First-principles data

Task: estimate the B2GP-PLYP-D3(BJ)//ωB97X-D3(BJ) result for the gas-phase dissociative ionization e⁻ + Rh(hfac)(CO) → Rh(CO)⁺ + hfac + 2 e⁻ (hfac: hexafluoroacetylacetonato) (remark: not checked against measurements).
Answer: thermochemical threshold Eth(0 K) 11.75 eV

Q: What does ωB97X-D3(BJ) give for gaseous OsBr3⁺ (triplet, cation of: osmium tribromide)?
A: The harmonic vibrational frequency of mode 1 of 6 (ascending order) is 53 1/cm, the harmonic vibrational frequency of mode 2 of 6 (ascending order) is 79 1/cm, the harmonic vibrational frequency of mode 3 of 6 (ascending order) is 80 1/cm, the harmonic vibrational frequency of mode 4 of 6 (ascending order) is 299 1/cm, the harmonic vibrational frequency of mode 5 of 6 (ascending order) is 362 1/cm and the harmonic vibrational frequency of mode 6 of 6 (ascending order) is 362 1/cm.

Task: estimate the r2SCAN with HSE06 band edges result for W in an interstitial position in B20 RuSi (dopant-favourable growth limit, μ_W − μ_W(elemental) = 0 eV) (remark: an unsure finite-size correction; a lower state may be missing; not checked against measurements).
Answer: defect formation energy at the valence band maximum (q = +4) 6.39 eV, defect formation energy at the valence band maximum (q = +3) 6.58 eV, defect formation energy at the valence band maximum (q = +2) 6.45 eV and E_form (EF at midgap) 7.19 eV

Q: What does HSE06 on r2SCAN geometries give for a Ga atom (bonded to 5 O at 1.84 to 2.28 Å) in amorphous In-Ga mixed oxide with a molar In-to-Ga ratio of 1:5 (quenched structure 2, no defects) (remark: such values missed their lab check; a learned potential made the glass)?
A: The ⁷¹Ga NMR quadrupolar coupling parameter C_Q is 20.1 MHz.

Q: What does DD-PBE0 + transition-state theory with r2SCAN prefactors give for H_i in a-In-Ga-Zn-O (In:Ga:Zn = 1:1:4) (mean over samples) (remark: a learned potential made the glass; the activation energy is too high, to judge by measurements)?
A: The log10 of the defect diffusion coefficient in cm²/s at 100 °C, with the Fermi level at the CBM and trapping at charge -1 is -19.0, the log10 of the defect diffusion coefficient in cm²/s at 200 °C, with the Fermi level at the CBM and trapping at charge -1 is -15.1, the log10 of the defect diffusion coefficient in cm²/s at 300 °C, with the Fermi level at the CBM and trapping at charge -1 is -12.7 and the log10 of the defect diffusion coefficient in cm²/s at 400 °C, with the Fermi level at the CBM and trapping at charge -1 is -10.9.

Q: What does r2SCAN+rVV10 give for antipolar orthorhombic Pbca HfO₂ with a lead cation fraction of 6.25% and a compensating oxygen-vacancy concentration of 3.12% of O sites (fully relaxed Hf₃₀Pb₂O₆₂ supercell, one special quasi-random structure) (remark: not checked against measurements)?
A: The computed band gap Eg (counting any defect levels) is 3.39 eV.

Q: What does r²SCAN give for W (space group Im-3m) ([111] tensile test at a constant confining pressure of 4 GPa, other stresses relaxed, stress and strain measured from the hydrostatically compressed state)?
A: The ε_trans (⊥ load, ⊥ [1-10]) at ε_axial = +30% is -7.1 %.

Task: estimate the ωB97M-V//ωB97X-D3(BJ) result for the gas-phase dissociative electron attachment e⁻ + AlH(vinyl) → Al(vinyl)⁻ + H (remark: not checked against measurements).
Answer: thermochemical threshold Eth(0 K) 1.83 eV

Q: What does GGA-PBEsol give for layered hexagonal GaN with Si donors on 6.25% of the cation sublattice and compensating metal-site vacancies on 2.08% of it, flat layers imposed (fully relaxed Ga₄₄Si₃N₄₈ supercell, one special quasi-random structure) (remark: not checked against measurements)?
A: The energy relative to the wurtzite-type (B4) structure is 436.6 meV per formula unit.

Task: estimate the optB88-vdW//PBE0-D3(BJ) result for the gas-phase reaction AlH2(iPr-amd) → AlH(iPr-amd) + H (iPr-amd: N,N'-diisopropylacetamidinate) (remark: not checked against measurements).
Answer: heat of reaction, ΔH, at 298 K 357.1 kJ/mol

Q: What does r2SCAN with semicore states give for a Ga atom (bonded to 4 O at 1.84 to 1.92 Å) in amorphous InGaZnO₄ generated with a cooling rate of 270 K/ps (quenched structure 5, no defects) (remark: such values missed their lab check; a learned potential made the glass)?
A: The ⁷¹Ga NMR quadrupolar coupling parameter C_Q is 26.0 MHz.

Q: What does HSE06 band edges on the r2SCAN+rVV10 line-up give for a shorted SrNbO₃(001)/PbTiO₃(001)/SrNbO₃(001) MFM stack (tetragonal P4mm ferroelectric, SrO electrode termination) (17 cation-containing layers, TiO₂ facing the electrodes, cubic SrNbO₃ perovskite strained into registry with the film, atomically abrupt, monodomain) (remark: this method missed its lab check; sensitive to the k-mesh; carriers spilled into the film in r2SCAN+rVV10, so barriers and fields reflect a pinned band edge, not the interface)?
A: The EC − EF at the interface that the polarisation points away from is 0.45 eV, the EC − EF at the interface that the polarisation points towards is -0.05 eV, the p-type SBH (polarization away from the interface) is 2.35 eV and the hole Schottky barrier height with polarization pointing toward the interface is 2.86 eV.

Task: estimate the GGA-PBEsol result for Mn on Co's site in B20 CoSi (space group P213) (remark: not checked against measurements).
Answer: change in defect formation energy at -1.5% volumetric strain under hydrostatic deformation 37 meV, change in defect formation energy at +1.5% volumetric strain under hydrostatic deformation -37 meV, E_f(ε) − E_f(0) for biaxial strain ε = -2% in the (001) plane 64 meV, E_f(ε) − E_f(0) for biaxial strain ε = +2% in the (001) plane -57 meV, formation energy relative to the unstrained crystal at -1% strain under [100] uniaxial stress 11 meV and formation energy relative to the unstrained crystal at +1% strain under [100] uniaxial stress -10 meV

Task: estimate the TASK result for interstitial H near the interface of pseudomorphic Al0.25Ga0.75N on GaN(0001) (5.0 Å into the Al0.25Ga0.75N from interface 1, the Ga face, (0001), of GaN against Al0.25Ga0.75N, bonded to 1 N at charge +1, bonded to 1 Al + 2 Ga at charge -1) (remark: one site in one model; the same calculation in HSE06 missed its lab check).
Answer: thermodynamic charge transition level ε(+1/-1) referenced to the GaN valence band maximum 2.34 eV

Task: estimate the ωB97X-D3(BJ) result for an intermediate complex in the ligand exchange MoO₂Br₂ + AlI₃ → MoO₂BrI + AlBrI₂ in the gas phase (singlet, with both the reactant and the product bonds).
Answer: Al-Br internuclear distance for the bond formed in going from reactants to products 2.38 Å and aluminum-bromine bond order from Mayer analysis for the bond that the reaction forms 0.75

Task: estimate the r²SCAN result for cleavage through a sheet of Si on Al sites in the (111) plane of Al (space group Fm-3m) (3.63 Si per nm² or 1 per 4 primitive cells of the plane, neutral cell, cut between atomic planes 2.30 Å apart).
Answer: cohesive stress at a rigid separation of 0.25 Å 10.9 GPa, cohesive stress at a rigid separation of 0.45 Å 13.1 GPa, cohesive stress at a rigid separation of 0.65 Å 12.3 GPa, cohesive stress at a rigid separation of 0.9 Å 9.79 GPa, cohesive stress at a rigid separation of 1.4 Å 5.60 GPa and cohesive stress at a rigid separation of 2.2 Å 2.39 GPa

Task: estimate the transition-state theory on optB88-vdW//r2SCAN+rVV10 result for the reaction SiHCl3 → SiHCl2* + Cl* (opening one of the surface's Si-Si bonds) on H/Si(100)-(2×1) at one H per dimer atom (at a gas pressure of 10 Pa, in a 1.18 nm² simulation cell) (remark: r2SCAN+rVV10 missed its lab check on sticking probabilities; a lower path may exist; with estimated vibrations).
Answer: log10 of net reaction events per site per second at 150 °C, disregarding competing reactions -22.9, log10 of net reaction events per site per second at 250 °C, disregarding competing reactions -18.4, log10 of net reaction events per site per second at 350 °C, disregarding competing reactions -15.4 and log10 of net reaction events per site per second at 450 °C, disregarding competing reactions -13.1

Q: What does optB88-vdW//rev-vdW-DF2 give for layer of C adatoms on the (211) surface of Rh (1.07 nm² surface supercell) (remark: the surface itself rearranges; lies above a mixture of thinner and denser layers in rev-vdW-DF2)?
A: The E_f per adsorbate at 15.0 nm⁻² (average, referenced to CH₄(g) and H₂(g)) is 2.03 eV.

Task: estimate the r2SCAN ΔSCF on r2SCAN+rVV10 geometries result for an N atom (bonded to H and 2 C) of intact adsorbed imidazole on clean (100)-oriented TiN surface (at a coverage of 0.86/nm²) (remark: its lab check passed, but had no case like this).
Answer: N 1s XPS shift due to initial-state effects, measured from the substrate's own peak 3.79 eV

Task: estimate the RPBE//r2SCAN+rVV10 result for the reaction O-H* + SiH3(NSi2H6) → O-SiH3* + disilazane (first ligand exchange) on amorphous SiO₂ with a surface OH concentration of 4.1 per nm² (surface cell area 1.45 nm²) (remark: r2SCAN+rVV10 missed its lab check on barriers; one patch of a glass that a learned potential made).
Answer: Ea from the adsorbed state 0.52 eV, energy of the transition state above the separated reactants 0.86 eV, reverse reaction barrier relative to the adsorbed product state 1.03 eV and overall kinetic barrier for reaction and desorption (largest cumulative climb between any state and a later one) 0.86 eV

Q: What does r²SCAN give for Ru substituting for Si at the (011) twin boundary in C54 TiSi2 (0.88 solute atoms per nm², with a the shortest axis and c the longest) (remark: not checked against measurements)?
A: The segregation energy at the most favourable site relative to the corresponding bulk TiSi₂ site, negative if bound is -0.61 eV.

Task: estimate the r2SCAN+rVV10 result for Ga single atom + V_S(top) + V_S(bottom), nearest pair, in free-standing 1T-TiS₂ monolayer (at the saddle point for penetration through the sheet).
Answer: distance from the sheet's mid-plane 0.05 Å, Bader effective charge of Ga, positive for electron loss 0.13 e, Ga magnetic moment (Hirshfeld) 0.21 Bohr magnetons, spin moment of the whole cell (N↑ − N↓) 1 Bohr magnetons, minimum Ga–S distance 2.34 Å and minimum Ga–Ti distance 2.48 Å

Task: estimate the RPBE//r2SCAN+rVV10 result for the reaction H* + H* → H2(g) (recombinative desorption) at neighbouring atoms of two dimers in one row (Ge-H and Ge-H) on Ge(001)-2×1:H with one Sn substituent at the partner site of the first atom's dimer (surface cell area 2.56 nm²) (remark: r2SCAN+rVV10 missed its lab check on barriers).
Answer: activation energy barrier (Ea) 1.42 eV and reverse reaction barrier relative to the adsorbed product state 0.38 eV

Task: estimate the r2SCAN+rVV10 result for the band of the symmetric N-H stretch of weakly hydrogen-bonded NH2 bonded to Si (5 modes per cell) at the reacting site before the step N-H* + Hf(NEtMe)4 → N-Hf(NEtMe)3* + HNEtMe on (0001) face of beta-Si₃N₄ carrying 6.0 NH₂ sites and 6.0 NH sites per nm² (1.5 nm² supercell) (remark: such values missed their lab check in r2SCAN+rVV10).
Answer: intensity-weighted ⟨ν̃_harm⟩ 3498 1/cm and harmonic band position after H → D exchange 2529 1/cm

Q: What does r2SCAN + defect scattering theory give for off-center Cu on Zr's site in ZrSi2 (space group Cmcm) (remark: not checked against measurements)?
A: The average residual resistivity per at.% over crystal directions, dilute limit is 40.4 μΩ cm per at.%, the residual resistivity increase per at.% of defects along [100], dilute limit is 29.2 μΩ cm per at.%, the residual resistivity increase per at.% of defects along [010], dilute limit is 66.8 μΩ cm per at.% and the c-axis residual resistivity per atomic percent in the dilute limit is 25.1 μΩ cm per at.%.

Task: estimate the RPBE//rev-vdW-DF2 result for formation of cyclo[C(CHCH)CCHCHCHCH]* and H* from cyclo[C(CHCH)CHCHCHCHCH]* on the Mo(321) facet.
Answer: forward barrier Ea,fwd, referenced to the adsorbed reactant 1.14 eV

Task: estimate the GGA-PBEsol result for (La, Al) co-doped Ruddlesden-Popper Sr₂TiO₄ (2 La on Sr sites and 2 Al on Ti sites per 4 formula units) (lowest arrangement found, stress-free, space group Pmma, the ideal Ruddlesden-Popper cell's axes a ≤ b, single domain at 0 K and fixed strain) (remark: the same calculation in r2SCAN+rVV10 missed its lab check).
Answer: min. principal dielectric constant (static) 20.4, intermediate principal static relative permittivity 30.3 and static dielectric constant εs (largest principal component) 37.9

Q: What does rev-vdW-DF2 give for CH₃CHC_ads on iridium (211)?
A: The d_min(C–Ir), adsorbate C to surface Ir is 1.99 Å, the d_max(C-C) within the adsorbate is 1.50 Å and the d_C–H of the adsorbed species is 1.10 Å.

Task: estimate the r2SCAN with semicore states result for a Zn atom (bonded to 5 O at 1.94 to 2.23 Å) in amorphous Ga-Zn mixed oxide with a molar Ga-to-Zn ratio of 2:1 (quenched structure 1, no defects) (remark: such values missed their lab check; a learned potential made the glass).
Answer: nuclear quadrupole coupling constant C_Q of ⁶⁷Zn -16.4 MHz

Q: What does r2SCAN on HSE06 geometries give for a complex of substitutional Cu on the Zn site and a vacant Zn site in zincite (ZnO) (q = -2, S = 1/2, approximate Cs symmetry)?
A: The spin population summed over all Cu atoms is 0.66 electrons, the spin population summed over all O atoms is 0.32 electrons and the spin population summed over all Zn atoms is 0.02 electrons.

Task: estimate the r2SCAN with semicore states result for an O atom (bonded to 2 In and 2 Zn at 2.00 to 2.29 Å) in amorphous In-Zn mixed oxide with a molar In-to-Zn ratio of 1:1 (quenched structure 4, no defects) (remark: such values missed their lab check; a learned potential made the glass).
Answer: ¹⁷O C_Q -2.53 MHz

Q: What does RPBE//rev-vdW-DF2 give for c-[C(C(C)(CH₃))CHCC(C)CHCH]* + O* → c-[C(C(C)(CH₂))CHCC(C)CHCH]* + OH* on Ru(10-11)?
A: The ΔE‡ from the separately adsorbed reactants is 1.77 eV.